[B1WC] monoclinic Si2C3 in C2/m, +1% uniaxial strain along [100]: computed band gap = 2.01 eV